{"compound": "Ba4Nb2O9", "space_group": "P63/m", "method": "HSE06", "ε∞": 3.56, "lowest zone-centre optical mode frequency [1/cm]": 41, "frequency of the highest optical mode at the Γ point (LO–TO splitting included) [1/cm]": 809}
{"compound": "BiCoTeO₆", "space_group": "P3̄1c", "method": "a learned potential, harmonic, on a structure that the potential relaxed and DFT didn't", "lowest zone-center optical phonon frequency (MLIP, imaginary shown as negative) [1/cm]": 78, "ML-potential frequency of the top Gamma-point phonon excluding the LO shift [1/cm]": 724, "lowest cell-doubling zone-boundary phonon frequency (MLIP, imaginary modes shown as negative) [1/cm]": 43, "MLIP minimum phonon frequency ω_min (negative if imaginary, otherwise 0) [1/cm]": 0, "MLIP maximum phonon frequency [1/cm]": 740, "average phonon frequency from a machine-learning interatomic potential [1/cm]": 394}
{"compound": "Ag₃SbTe₃", "space_group": "R3̄", "system": "temperature: 300, carriers: holes, doping: 19", "method": "r2SCAN", "high-frequency dielectric constant used as input to AMSET": 24.2}
{"compound": "VPtB", "space_group": "Cmcm", "method": "r2SCAN", "bulk modulus [GPa]": 260}
{"compound": "Ag₄HfTe₄", "space_group": "I4̄2m", "method": "TASK", "calculated Eg [eV]": 1.21}
{"compound": "NaV₂O₄", "space_group": "Pmmn", "method": "r2SCAN", "remark": "the magnetic order is undecided", "total magnetic moment per atom [Bohr magnetons per atom]": 0.43}
{"compound": "ordered Mg₀.₂Hg₀.₈Te", "space_group": "I4̄m2", "method": "Boltzmann equation in the hybrid HSE06", "remark": "k-mesh untested", "lattice thermal conductivity anisotropy ratio κ_max/κ_min at room temperature (BTE, HSE06)": 1.29, "κL along the lowest-κ direction at room temperature (HSE06, BTE) [W/m·K]": 0.86, "average κL at room temperature (HSE06, BTE) [W/m·K]": 1.03, "HSE06 mean lattice thermal conductivity κ_lat at room temperature including boundary scattering in 20 nm grains [W/m·K]": 0.439}
{"compound": "Mn2FeTaO6", "space_group": "R3", "method": "r2SCAN+U", "density ρ [g cm⁻³]": 6.59, "formation energy ΔEcp relative to the most competing phases [meV atom⁻¹]": 29}